Computed values

Within r²SCAN, intermetallic V2Ni2In (P4/mbm, #127) is found to have a compression modulus of 146 GPa.

strontium ruthenium tungsten oxide (Sr4Ru2WO12) (R-3, #148) was studied in r²SCAN, where its compression modulus equals 125 GPa.